compound & space group & system & functional & remark & result \\
\hline
W/o-Hf₀.₅Zr₀.₅O₂/W stack in short circuit ((001)-oriented Pca2_1 film, (110)-oriented metal) & - & 8 cation planes thick, ordered alloy, bcc W strained to fit the film, abrupt single-domain model, polarization counted from cubic fluorite, with Ru in place of the metal of the electrode's first plane at its top interface, polarized away from the top interface, planes counted from the interface that the polarization points away from & r²SCAN+rVV10 & not checked against measurements & mean net Bader charge on the cations of cation layer 1 2.55 e; mean net Bader charge on the cations of cation layer 2 2.67 e; mean net Bader charge on the cations of cation layer 3 2.67 e; mean net Bader charge on the cations of cation layer 4 2.67 e; mean net Bader charge on the cations of cation layer 5 2.67 e; mean net Bader charge on the cations of cation layer 6 2.67 e \\
the reaction Ta(CO)3* → Ta(CO)2* + CO* on N-terminated ε-TaN(10-11) & - & - & RPBE//rev-vdW-DF2 & this method puts whole depositions too far uphill & energy change of the surface reaction, each species adsorbed on its own 0.33 eV \\
tetragonal AlInP₂ & P-4m2 & manganese interstitial defect, each chemical potential set to the energy per atom of the pure element & r²SCAN with HSE06 band edges & a lower state may be missing; not checked against measurements & formation energy ΔE_f with the Fermi level at the center of the bandgap 1.21 eV; favored charge state for the Fermi level at the gap center 2 e \\
Sn on Ga's site with added H near the interface of amorphous Al2O3 on β-Ga2O3(-201) & - & β-Ga₂O₃, d = 0.5 Å from interface 1 & DFT (r2SCAN) & one site in one model; not checked against measurements & passivation reaction energy (negative if exothermic) exchanging atoms with H2 molecules (Fermi level at mid-gap of β-Ga2O3) -0.55 eV \\